Calculated properties

## ligand substitution reaction [Ga(H₂O)₆]³⁺ + C₂H₃N → [Ga(C₂H₃N)(H₂O)₅]³⁺ + H₂O in water, ligand, in any protonation state: acetonitrile
r²SCAN-D4/SMD//B3LYP-D4 with no outer waters results
remark: the same calculation in ωB97M-V/SMD missed its lab check; the method's mean absolute error on like measurements is 8.8 log units
log₁₀ K_bind (25 °C): -2.3

## Ti (space group P63/mmc), Co on Ti's site
r2SCAN results
μ(Co): 1.54 μ_B
trace of the relaxation volume tensor: -6.6 Å³
shortest Co-Ti interatomic distance: 2.61 Å

## aqueous conversion of [Zr(C5H7O2)(OH)(H2O)4]²⁺ (capped octahedral, singlet, ligand bound by 2 carbonyl O) to [Zr(C5H7O2)(OH)(H2O)5]²⁺ (dodecahedral, singlet, ligand bound by 2 carbonyl O), balanced by liquid water; ligand, in any protonation state: acetylacetonate
ωB97M-V/SMD//B3LYP-D4 with 12 explicit outer waters and a learned potential's vibrations results
remark: not checked against measurements; unsure by about 10 kJ/mol
standard Gibbs free energy change at 25 °C: 12.0 kJ/mol

## tetragonal germanium dioxide, substitutional Cu on the Ge site, charge -1, spin 1, about D2h symmetry, nucleus: Cu with 6 O at 1.94 to 1.96 Å, part of the defect and with the most spin
PBEsol on HSE06 geometries results
remark: transition-metal guests' couplings missed their lab check; much of the isotropic part may be the PAW potential's error; the orbital term is left out, and may be large
A_iso(⁶³Cu): -169 MHz

## gas-phase dissociative ionization e⁻ + BMe2 → BMe + CH3⁺ + 2 e⁻
ωB97M-V//ωB97X-D3(BJ) results
remark: not checked against measurements
thermochemical threshold at 0 K: 12.85 eV

## low-density a-InGaZnO₄ (ρ = 4.75 g/cm³), O atom (neighbours Ga at 1.84 Å (which has 4 O), Ga at 1.88 Å (4 O), In at 2.25 Å (4 O)), defect-free, melt-quenched sample 3
HSE06 ΔSCF on r²SCAN geometries results
remark: not checked against measurements; a learned potential made the glass
core-electron binding energy shift ΔCEBE of O 1s from the O mean in the defect-free film: 0.67 eV

## amorphous Al2O3 with 7.2 OH per nm², Sn atom (bonded to 4 Cl, and to O of the surface) of intact adsorbed SnCl4, coverage 0.90 per nm²
r²SCAN on r²SCAN+rVV10 geometries results
remark: one small patch, and a learned potential made the glass; the surface is metastable, as it has a lower form
ground-state Bader charge of Sn: 2.20 e
Sn Bader charge (core-hole state, incl. hole charge): 2.36 e
adsorbate's uptake of Bader electrons in response to core ionisation (overstates the charge transfer): 0.25

## Rh(c-CCHCHCHCH)(CH₂CHCHCH₂)* → Rh(CH₂CHCHCH₂)* + c-CCHCHCHCH* on Rh(111)
optB88-vdW//rev-vdW-DF2 results
remark: this method puts whole depositions too far uphill
reaction energy at infinite separation of the adsorbed species: 0.91 eV

## wurtzite Al₀.₆₇Sc₀.₃₃N with Mg on 2.08% of the cation sites and O on 2.08% of the anion sites, relaxed lattice parameters and positions (zero stress), one Al₃₁Sc₁₆MgN₄₇O SQS, no configurational averaging
r²SCAN+rVV10 results
volume per cation site: 23.06 Å³
lattice constant ratio (c/a): 1.527
average internal cell parameter u, in units of c: 0.3960

## reaction Ru(C6H6)(chd)* → Ru(cyclo[CCHCHCHCHCH])(chd)* + H* on Ru(0001) precovered with 7.5 H per nm², 1.59 nm² cell, chd: 1,3-cyclohexadiene
harmonic transition-state theory on r²SCAN+rVV10//rev-vdW-DF2 results
remark: the same calculation in rev-vdW-DF2 missed its lab check on clean surfaces' barriers; any barrier to entering the layer is left out; may be too fast, as any rise to the separated fragments isn't counted
log10(reaction probability per collision from the gas) at 300 °C, site blocking by the layer ignored: 0.0

## Ge (Fd-3m) doped with 1.85 at.% substitutional N (8.1×10²⁰ cm⁻³), periodically doped with neutral impurities, r2SCAN cell parameters from before doping, excluding SOC, CB edge read at the L point
r2SCAN results
remark: not checked against measurements; its carriers are neither clearly free nor bound
calculated average in-gap impurity band energy relative to the VBM: 0.13 eV
calculated E_min − E_VBM for the impurity band in the gap: -0.29 eV
calculated upper edge of the dopant-induced band in the gap with respect to the valence-band maximum: 0.60 eV
occupancy of the in-gap impurity band: 50 %
dopant (N) contribution to the in-gap defect band: 12 %
contribution of the atoms neighboring N to the in-gap impurity band: 27 %

## B at the Σ11 (332)[11̄0] STGB in bcc Mo, one segregated atom for every 0.93 nm² of boundary
RPBE results
remark: the same calculation in r2SCAN missed its lab check
E_seg at the most stable segregation site, relative to an interstitial site in bulk Mo (negative if bound): -2.07 eV

## HfCl₄ on the Si(100)-(2×1):F surface, one F on every dimer atom, coverage 0.85 per nm², reacted: split into HfFCl3 (with F from the surface, on F) and Cl (on Si), 1 Hf-Cl bond opened
RPBE-D3//r²SCAN+rVV10 results
remark: not checked against measurements; other products may be lower
adsorption energy of the reacted state relative to the gas-phase molecule (negative if exothermic): -0.50 eV

## two-atom system of uncharged N and Mn in free space, lowest electronic state found, relative to the separated-atom limit
scalar-relativistic Hartree-Fock results
remark: not checked against measurements
interaction energy ΔE_int at 0.9 Å: 36.62 eV
interaction energy ΔE_int at 1 Å: 22.66 eV
interaction energy ΔE_int at 1.1 Å: 14.85 eV
interaction energy ΔE_int at 1.2 Å: 10.08 eV
interaction energy ΔE_int at 1.3 Å: 6.861 eV
interaction energy ΔE_int at 1.4 Å: 4.447 eV

## rupture of the Ge–N bond of Ge(OH)₃-NHGe(OH)₃ (a molecular model of the oxidised surface of germanium nitride) by the OH⁻ anion in water, associative pathway, 3 additional explicit waters, etchant concentration 1 mol/L
ωB97M-V/C-PCM//B3LYP-D4 results
remark: this method missed its lab check
Gibbs free energy of the third intermediate (adduct) relative to the separated reactants at 25 °C: -12.4 kJ/mol
Gibbs energy ΔG of the post-reactive complex relative to the reactants at infinite separation (25 °C): -39.8 kJ/mol

## monoclinic P21/c HfO₂, εxx = εyy = -2% referred to the polar phase's (001) plane, this phase's own lowest-energy orientation
r2SCAN results
remark: not checked against measurements
⟨ε^S⟩, static relative permittivity: 16.8
static ε^S33 in the film frame, long axis along the normal and twofold axis in the plane: 14.5
orientationally averaged ε∞: 4.58
smallest eigenvalue of the static εr tensor at zero strain change: 14.1
intermediate principal static dielectric constant at constant strain: 17.8
largest principal static relative permittivity ε^S: 18.6